First-principles data

Crystal, Space group, Case, Method, Vacuum work function [eV]
W2Co3Pt4(110) slab, "C2/m, monoclinic", 10.3 Å film, GGA-PBEsol, 4.66